UPb2CaO6 (space group P21/c), holes by r2SCAN with spin–orbit coupling => thermoelectric power (TEP) at room temperature with doping of 1e+18 per cubic centimetre 587 μV/K, thermoelectric power (TEP) at room temperature with doping of 1e+19 per cubic centimetre 390 μV/K, thermoelectric power (TEP) at room temperature with doping of 1e+20 per cubic centimetre 205 μV/K, thermoelectric power (TEP) at room temperature with doping of 1e+21 per cubic centimetre 76 μV/K
Hf2Ba3O5S2 (space group I4/mmm), holes by HSE06 with spin–orbit coupling => thermoelectric power (TEP) at room temperature with doping of 1e+18 per cubic centimetre 663 μV/K, thermoelectric power (TEP) at room temperature with doping of 1e+19 per cubic centimetre 467 μV/K, thermoelectric power (TEP) at room temperature with doping of 1e+20 per cubic centimetre 283 μV/K, thermoelectric power (TEP) at room temperature with doping of 1e+21 per cubic centimetre 121 μV/K
Ba2CuO2Cl (space group R-3m), electrons by r2SCAN with spin–orbit coupling => thermoelectric power (TEP) at room temperature with doping of 1e+18 per cubic centimetre -639 μV/K, thermoelectric power (TEP) at room temperature with doping of 1e+19 per cubic centimetre -441 μV/K, thermoelectric power (TEP) at room temperature with doping of 1e+20 per cubic centimetre -249 μV/K, thermoelectric power (TEP) at room temperature with doping of 1e+21 per cubic centimetre -82 μV/K
Ag2CaGeSe4 (space group I222), electrons by HSE06 with spin–orbit coupling => thermoelectric power (TEP) at room temperature with doping of 1e+18 per cubic centimetre -319 μV/K, thermoelectric power (TEP) at room temperature with doping of 1e+19 per cubic centimetre -155 μV/K, thermoelectric power (TEP) at room temperature with doping of 1e+20 per cubic centimetre -66 μV/K